Computed values

Formula, Symmetry, Case, Method, Remark, Result
Ti2Fe2Ni2GaAl, "P-4m2, #115", -, PBEsol, -, "near-Fermi-level density of states (DOS, window half-width ≈ 0.4 eV) 0.726 states/eV per atom; DOS spin polarization near E_F 11.50 %; largest on-site spin moment 0.476 Bohr magnetons"
Fe2MnPt2Ni, "P4mm, #99", -, PBEsol, not the ground state, calculated E_gap 0.0 eV
ZnGa2Se2S2, Cmm2, 1 + 1 superlattice, PET-OMAD-S (machine-learned potential), -, G_Hill 30.48 GPa; VRH Young's modulus 76.03 GPa; Γ-point frequency of the computational cell's topmost phonon branch 322.1 1/cm; Poisson's ratio (Hill) 0.247; longitudinal wave speed c_L in a polycrystal 4.423 km s⁻¹; transverse acoustic velocity v_T in polycrystalline form 2.562 km s⁻¹
MoWCr2Ni2, Pmma, 2 + 2 superlattice, r²SCAN-L, doubtful: it includes the strain energy of another functional's geometry, ΔE_f 0.1 eV atom⁻¹